HSE06 (relaxed in HSE06) gives substitutional N at the O site in amorphous InGaZnO4 quenched at 270 K/ps (at an O site originally bonded to Zn at 1.93 Å, In at 2.06 Å, In at 2.13 Å) (remark: a learned potential made the glass; not checked against measurements, and a related check on crystals missed; one site in one model) a reaction energy of filling the O vacancy (negative if favourable) (from ½N2, charge 0 when empty and -1 when filled, Fermi level at the conduction band minimum) of 1.47 eV and a reaction energy of filling the O vacancy (negative if favourable) (from ½N2, charge +2 when empty and -1 when filled, Fermi level at the conduction band minimum) of 1.58 eV.
HSE06 (relaxed in HSE06) gives one N atom replacing one O atom in amorphous In-Ga-Zn oxide (In:Ga:Zn atomic ratio 4:2:3) (at an O site originally bonded to Zn at 1.94 Å, In at 2.12 Å, In at 2.24 Å, In at 2.28 Å) (remark: a learned potential made the glass; not checked against measurements, and a related check on crystals missed; one site in one model) a reaction energy of filling the O vacancy (negative if favourable) (from ½N2, charge 0 when empty and -1 when filled, Fermi level at the conduction band minimum) of 0.44 eV and a reaction energy of filling the O vacancy (negative if favourable) (from ½N2, charge +2 when empty and -1 when filled, Fermi level at the conduction band minimum) of 0.35 eV.
DD-PBE0 predicts that Cl on O's site in amorphous In-Ga oxide (In:Ga = 1:1) (at an O site originally bonded to Ga at 1.98 Å, Ga at 2.04 Å, In at 2.16 Å, In at 2.54 Å) (remark: a learned potential made the glass; not checked against measurements; one site in one model) has a reaction energy of filling the O vacancy (negative if favourable) (from ½Cl2, charge 0 when empty and +1 when filled, Fermi level at the conduction band minimum) of -2.10 eV and a reaction energy of filling the O vacancy (negative if favourable) (from ½Cl2, charge +2 when empty and +1 when filled, Fermi level at the conduction band minimum) of -3.02 eV.
r2SCAN predicts that N on O's site in amorphous In-Ga-Zn oxide (In:Ga:Zn = 3:1:1) (mean over sites) (remark: a learned potential made the glass; not checked against measurements, and a related check on crystals missed; the sites that gave a value needn't be typical) has a reaction energy of filling the O vacancy (negative if favourable) (from ½N2, charge +2 when empty and -1 when filled, Fermi level at the conduction band minimum) of 1.68 eV.
DD-PBE0 predicts that one N atom replacing one O atom in a-In2O3 (at an O site originally bonded to In at 2.12 Å, In at 2.12 Å, In at 2.18 Å, In at 2.25 Å) (remark: a learned potential made the glass; not checked against measurements, and a related check on crystals missed; one site in one model) has a reaction energy of filling the O vacancy (negative if favourable) (from ½N2, charge 0 when empty and -1 when filled, Fermi level at the conduction band minimum) of 0.13 eV and a reaction energy of filling the O vacancy (negative if favourable) (from ½N2, charge +2 when empty and -1 when filled, Fermi level at the conduction band minimum) of 0.28 eV.
HSE06 (relaxed in HSE06) gives F on O's site in amorphous In-Zn oxide (In:Zn = 1:2) (at an O site originally bonded to Zn at 1.92 Å, Zn at 1.99 Å, Zn at 2.06 Å, In at 2.28 Å) (remark: a learned potential made the glass; not checked against measurements; one site in one model; includes a lasting rearrangement of the glass) a reaction energy of filling the O vacancy (negative if favourable) (from ½F2, charge 0 when empty and +1 when filled, Fermi level at the conduction band minimum) of -4.57 eV and a reaction energy of filling the O vacancy (negative if favourable) (from ½F2, charge +2 when empty and +1 when filled, Fermi level at the conduction band minimum) of -4.25 eV.
DD-PBE0 gives one F atom replacing one O atom in amorphous In-Ga-Zn oxide (In:Ga:Zn atomic ratio 10:1:1) (at an O site originally bonded to Zn at 2.03 Å, In at 2.13 Å, In at 2.16 Å, In at 2.37 Å) (remark: a learned potential made the glass; not checked against measurements; one site in one model) a reaction energy of filling the O vacancy (negative if favourable) (from ½F2, charge 0 when empty and +1 when filled, Fermi level at the conduction band minimum) of -3.96 eV and a reaction energy of filling the O vacancy (negative if favourable) (from ½F2, charge +2 when empty and +1 when filled, Fermi level at the conduction band minimum) of -4.04 eV.
HSE06 (relaxed in HSE06) gives Cl on O's site in amorphous In-Zn oxide (In:Zn = 2:1) (at an O site originally bonded to Zn at 1.96 Å, Zn at 2.04 Å, In at 2.13 Å, In at 2.20 Å) (remark: a learned potential made the glass; not checked against measurements; one site in one model) a reaction energy of filling the O vacancy (negative if favourable) (from ½Cl2, charge 0 when empty and +1 when filled, Fermi level at the conduction band minimum) of -1.80 eV.
DD-PBE0 predicts that one Cl atom replacing one O atom in amorphous In-Ga-Zn oxide (In:Ga:Zn atomic ratio 1:3:2) (at an O site originally bonded to Ga at 1.84 Å, Zn at 1.98 Å, Ga at 2.01 Å, Zn at 2.16 Å) (remark: a learned potential made the glass; not checked against measurements; one site in one model; a lower form of another sort isn't counted) has a reaction energy of filling the O vacancy (negative if favourable) (from ½Cl2, charge 0 when empty and +1 when filled, Fermi level at the conduction band minimum) of -0.23 eV and a reaction energy of filling the O vacancy (negative if favourable) (from ½Cl2, charge +2 when empty and +1 when filled, Fermi level at the conduction band minimum) of -1.19 eV.
HISS predicts that N on O's site in amorphous In-Ga-Zn oxide (In:Ga:Zn = 5:1:3) (at an O site originally bonded to Ga at 1.88 Å, In at 2.16 Å, In at 2.18 Å, In at 2.23 Å) (remark: a learned potential made the glass; not checked against measurements, and a related check on crystals missed; one site in one model) has a reaction energy of filling the O vacancy (negative if favourable) (from ½N2, charge 0 when empty and -1 when filled, Fermi level at the conduction band minimum) of 0.65 eV and a reaction energy of filling the O vacancy (negative if favourable) (from ½N2, charge +2 when empty and -1 when filled, Fermi level at the conduction band minimum) of 0.89 eV.
HSE06 (relaxed in HSE06) gives one N atom replacing one O atom in amorphous In-Zn oxide (In:Zn atomic ratio 1:1) (at an O site originally bonded to Zn at 1.93 Å, Zn at 1.95 Å, In at 2.05 Å, Zn at 2.18 Å) (remark: a learned potential made the glass; not checked against measurements, and a related check on crystals missed; one site in one model) a reaction energy of filling the O vacancy (negative if favourable) (from ½N2, charge 0 when empty and -1 when filled, Fermi level at the conduction band minimum) of 1.43 eV and a reaction energy of filling the O vacancy (negative if favourable) (from ½N2, charge +2 when empty and -1 when filled, Fermi level at the conduction band minimum) of 1.78 eV.
r2SCAN gives one Cl atom replacing one O atom in amorphous In-Ga oxide (In:Ga atomic ratio 3:1) (at an O site originally bonded to Ga at 1.84 Å, Ga at 1.98 Å, In at 2.24 Å, In at 2.43 Å) (remark: a learned potential made the glass; not checked against measurements; one site in one model; includes a lasting rearrangement of the glass) a reaction energy of filling the O vacancy (negative if favourable) (from ½Cl2, charge 0 when empty and +1 when filled, Fermi level at the conduction band minimum) of -2.05 eV and a reaction energy of filling the O vacancy (negative if favourable) (from ½Cl2, charge +2 when empty and +1 when filled, Fermi level at the conduction band minimum) of -0.81 eV.
DD-PBE0 gives one F atom replacing one O atom in amorphous In-Zn oxide (In:Zn atomic ratio 1:3) (at an O site originally bonded to Zn at 1.98 Å, Zn at 2.03 Å, Zn at 2.04 Å, In at 2.06 Å) (remark: a learned potential made the glass; not checked against measurements; one site in one model) a reaction energy of filling the O vacancy (negative if favourable) (from ½F2, charge 0 when empty and +1 when filled, Fermi level at the conduction band minimum) of -4.31 eV and a reaction energy of filling the O vacancy (negative if favourable) (from ½F2, charge +2 when empty and +1 when filled, Fermi level at the conduction band minimum) of -4.28 eV.
HSE06 (relaxed in HSE06) gives F on O's site in amorphous In-Ga-Zn oxide (In:Ga:Zn = 2:1:3) (at an O site originally bonded to Zn at 1.98 Å, Zn at 2.08 Å, In at 2.17 Å, In at 2.22 Å) (remark: a learned potential made the glass; not checked against measurements; one site in one model) a reaction energy of filling the O vacancy (negative if favourable) (from ½F2, charge 0 when empty and +1 when filled, Fermi level at the conduction band minimum) of -4.98 eV and a reaction energy of filling the O vacancy (negative if favourable) (from ½F2, charge +2 when empty and +1 when filled, Fermi level at the conduction band minimum) of -4.70 eV.
HISS predicts that one F atom replacing one O atom in amorphous In-Ga oxide (In:Ga atomic ratio 1:2) (at an O site originally bonded to Ga at 1.88 Å, Ga at 1.94 Å, Ga at 2.03 Å, Ga at 2.07 Å) (remark: a learned potential made the glass; not checked against measurements; one site in one model) has a reaction energy of filling the O vacancy (negative if favourable) (from ½F2, charge 0 when empty and +1 when filled, Fermi level at the conduction band minimum) of -4.07 eV and a reaction energy of filling the O vacancy (negative if favourable) (from ½F2, charge +2 when empty and +1 when filled, Fermi level at the conduction band minimum) of -4.88 eV.
HSE06 (relaxed in HSE06) gives one F atom replacing one O atom in amorphous In-Ga-Zn oxide (In:Ga:Zn atomic ratio 1:2:1) (at an O site originally bonded to Ga at 1.82 Å, Ga at 1.90 Å, In at 2.20 Å) (remark: a learned potential made the glass; not checked against measurements; one site in one model) a reaction energy of filling the O vacancy (negative if favourable) (from ½F2, charge 0 when empty and +1 when filled, Fermi level at the conduction band minimum) of -4.25 eV and a reaction energy of filling the O vacancy (negative if favourable) (from ½F2, charge +2 when empty and +1 when filled, Fermi level at the conduction band minimum) of -4.31 eV.